When the (111) surface of YPdPt2 (P4/mmm) is calculated with the study of adsorption in HSE06 (starting from r2SCAN's structures), the adsorption energy of O by HSE06 is 0.63 eV.
When the (102) surface plane of silver zinc gallium telluride (AgZn2GaTe4) (I-42m) is calculated with the study of adsorption in HSE06 (starting from r2SCAN+rVV10's structures), the adsorption energy of O by HSE06 is 1.82 eV, the adsorption energy of S by HSE06 is 0.63 eV and the adsorption energy of O less that of S by HSE06 is 1.19 eV.